When a vanadium substitutional on Hf in monoclinic HfO2 (P2_1/c) (charge +2, spin 1/2, about C1 symmetry, nucleus: Hf with 7 O at 2.02 to 2.25 Å, 2.2 Å from the atom with the most spin) is calculated with hybrid DFT (HSE06) (remark: hardly checked against measurements for such a metal; a lower, rearranged state exists; the isotropic part lacks core polarization), the ¹⁷⁷Hf isotropic hyperfine parameter a_iso is -13.6 MHz and the axial part (A∥ − A_iso)/2 of the ¹⁷⁷Hf hyperfine tensor is -0.76 MHz.